Computed values

| formula | case | functional | remark | result |
|---|---|---|---|---|
| Ru(0001) (clean surface) | H2 adsorbed on a full inhibitor layer of 1-hexyne (bound by BuCCH → C6H9* + ½ H2; 6.3 per nm²), 1.57 nm² supercell | r2SCAN+rVV10 | - | closest-contact distance r_min from adsorbate H to surface H 2.62 Å; net charge of the adsorbed molecule by Bader charge analysis 0.00 e |
| Si₀.₅Ge₀.₅(100):OH,H with OH on Si and H on Ge in each dimer, alternating sides along the row | reaction MoO2Cl2 → MoOCl2(H)* + O* (in which the surface's Si-Ge bond parts, with what it took from the surface in brackets, with further changes of bonds), 1.22 nm² supercell | r2SCAN+rVV10 | one random arrangement of the alloy | dTS(O–Si) of the bond formed in the reaction 1.97 Å; dTS(Si–Ge) of the bond cleaved in the reaction 2.57 Å; lower bound on the imaginary frequency of the transition state 100 cm^-1 |